First-principles data

According to r2SCAN, a (10$\bar{1}$7) slab of rhombohedral Al$_{3}$IrO$_{6}$ (R3) (remark: may be polar) has a surface energy γ of 2.16 J/m².

At the r2SCAN level, a (001) slab of tetragonal La$_{2}$BiO$_{2}$ (I4/mmm) shows a surface energy γ of 0.99 J/m².

At the r2SCAN level, a (10$\bar{1}$7) slab of rhombohedral ZnAl$_{2}$Rh$_{2}$O$_{7}$ (R3m) (remark: may be polar) shows a surface energy γ of 1.88 J/m².

At the r2SCAN level, a (310) slab of monoclinic Ba$_{2}$Pd$_{6}$Sb (C2/m) shows a surface energy γ of 0.86 J/m².

At the r2SCAN level, a (111) slab of cubic Li$_{2}$PdPb (F$\bar{4}$3m) shows a surface energy γ of 0.70 J/m².

At the r²SCAN+rVV10 level, a (11$\bar{2}$0) slab of hexagonal KZnSb (P6$_{3}$/mmc) shows a surface energy γ of 0.58 J/m².

At the r²SCAN+rVV10 level, a (010) slab of orthorhombic ZrRhZn (Cmcm) shows a surface energy γ of 2.01 J/m².

According to r2SCAN, a (3$\bar{1}$$\bar{2}$1) slab of rhombohedral Er$_{3}$Pt$_{2}$ (R$\bar{3}$) has a surface energy γ of 1.15 J/m².